First-principles data

Within r2SCAN+rVV10, the reaction O-AlMe2* → O-Al(CH2)* + CH4 (hydrogen transfer between ligands; following O-H* + AlMe3 → O-AlMe2* + CH4; the grafted Al is bonded to one O and one OH of the surface) on α-cristobalite SiO2(101) with 4.9 single Si-OH groups per nm² (surface cell area 1.63 nm²) (remark: not checked against measurements; a lower path may exist) is found to have an activation barrier of 3.09 eV.